Computed values

monosilane (SiH4) [C2/c] by SCAN+rVV10 => computed energy band gap 6.23 eV